Computed values

TiNi3 [Pmmn] (at 15 GPa) was studied in MS-PBEl (remark: doubtful: the average over energy may be far from the value at the Fermi level itself, and can even change the other way), where its density of states within about 0.2 eV of the Fermi energy equals 0.432 states/eV per atom.

Ge6SiC [P3m1] ((0001) in-plane biaxial strain of -2.4%) was studied in DFT-r2SCAN, where its density of states within about 0.2 eV of the Fermi energy equals 0.076 states/eV per atom, its elastic strain energy equals 15.43 meV per atom and its average in-plane normal stress (+ tensile, − compressive) equals -5.252 GPa.

Within vdW-DF3-opt2, NbO2 [I4_1/amd] is found to have a density of states within about 0.2 eV of the Fermi energy of 0.250 states/eV per atom and a relative energy vs. the I41/a polymorph of 35.73 meV per atom.

Within GAM, IrNi6 [R-3m] is found to have a density of states within about 0.2 eV of the Fermi energy of 1.663 states/eV per atom, a spin polarisation near the Fermi level of -74.46 % and a max. atomic spin moment m_s of 0.799 Bohr magnetons.

Pd5PbGe [P4/mmm] was studied in HSEsol, where its density of states within about 0.2 eV of the Fermi energy equals 0.136 states/eV per atom, its G_VRH equals 62.63 GPa, its Young's modulus (Voigt–Reuss–Hill average) equals 167.3 GPa, its elastic stiffness constant C11 equals 232.0 GPa, its elastic stiffness constant C12 equals 158.9 GPa and its elastic stiffness constant C13 equals 125.3 GPa.

Hf4Co2Cu [R-3m] (-2.4% uniaxial deformation along [0001]) was studied in DFT-PBEsol, where its density of states within about 0.2 eV of the Fermi energy equals 1.025 states/eV per atom, its elastic strain energy equals 3.595 meV per atom and its uniaxial stress σ (positive in tension) equals -2.803 GPa.

Within DFT (LDA), VN2S6 [R3] is found to have a density of states within about 0.2 eV of the Fermi energy of 0.419 states/eV per atom.

Mo6PtNi2 [P-3m1] was studied in HISS, where its density of states within about 0.2 eV of the Fermi energy equals 0.715 states/eV per atom.